Computed values

With LDA, we obtain for In-site Sb (11-fold site) in Pd2In3 [P-3m1, trigonal] (1/18 substitution) (remark: doubtful: it includes the strain energy of another functional's geometry) an energy of substitution of 0.3 eV.

Calculations on Co-site Zn in RhCo8S8 [I4/mmm, tetragonal] (1/16 substitution) with LDA (remark: doubtful: it includes the strain energy of another functional's geometry) yield an energy of substitution of 1.5 eV.

With GGA-PBEsol, we obtain for Se substituting for O (site 1 of 8) in HfNb2TiO8 [Pm] (1 in 16) an energy of substitution of 3.4 eV.

Calculations on N-site S (site 1 of 4) in GeSiN2O [Pc, monoclinic] (1/16 substitution) with GGA-PBEsol (remark: doubtful: two programs disagree under PBEsol) yield an energy of substitution of 3.5 eV.

With SOGGA, we obtain for O substituting for N in U2N2Te [I4/mmm] (1 in 10) (remark: doubtful: it includes the strain energy of another functional's geometry) an energy of substitution of -2.1 eV.

With r2SCAN+D3(BJ)-ATM, we obtain for Ta-site Sr in rhombohedral Ba2BiTaO6 (1/4 substitution) an energy of substitution of 6.5 eV.

With r2SCAN+SOC, we obtain for Ge-site Al (site 2 of 5) in Ge5Si [P21, monoclinic] (1/20 substitution) (remark: doubtful: it includes the strain energy of another functional's geometry) an energy of substitution of 0.4 eV.

With TM, we obtain for Cd substituting for In (site 2 of 3) in In2GaAlSb4 [P-4m2] (1 in 8) (remark: doubtful: it includes the strain energy of another functional's geometry) an energy of substitution of 0.6 eV.

With r2SCAN+D3(BJ), we obtain for Se-site Cl (site 2 of 2) in Hg4S3Se [P3m1, trigonal] (1/6 substitution) (remark: doubtful) an energy of substitution of -0.4 eV.

With SevenNet-l3i5 (machine-learned potential), we obtain for Zr substituting for Ta in TaNbNi2Al4 [Cm] (1 in 4) an energy of substitution of -0.3 eV.

Calculations on In-site Si (site 2 of 2) in KInBr3 [P-3, trigonal] (1/8 substitution) with SevenNet-0 (machine-learned potential) yield an energy of substitution of 0.8 eV.

Calculations on Ni-site Sb in La2NiRuO6 [P21/c, monoclinic] (1/4 substitution) with HSE (remark: doubtful: it includes the strain energy of another functional's geometry) yield an energy of substitution of 1.5 eV.

Calculations on In substituting for Al in ScAl2Si [P4/mmm] (1 in 16) with MACE-MPA-0 (machine-learned potential) yield an energy of substitution of 0.7 eV.

With HSE, we obtain for Cd substituting for In in wurtzite InAs [P63mc] (1 in 18) (remark: doubtful) an energy of substitution of 1.1 eV.

Calculations on Te substituting for S in CuAlS2 [P-4m2] (1 in 32) with r2SCAN+rVV10 yield an energy of substitution of 1.7 eV.

Calculations on As substituting for Si in Ti3SiO [Cmcm] (1 in 6) with vdW-DF3-opt2 (remark: doubtful: it includes the strain energy of another functional's geometry) yield an energy of substitution of -0.2 eV.